DFT results

Mo4Pt3Ir (Cmm2) / PBEsol (remark: without LO-TO splitting) / top zone-centre optical mode 242 cm^-1
Al2Ga3AsSb4 (Imm2), +1.5% uniaxial strain along [010], other dimensions held / r2SCAN (remark: without LO-TO splitting) / top zone-centre optical mode 340 cm^-1